First-principles data

crystal & space group & system & theory & orientationally averaged effective hole mass (harmonic average) [m_e] \\
\hline
tantalum(V) oxide & #59 & +2.25% biaxial strain in the (001) plane & vdW-DF & 2.269 \\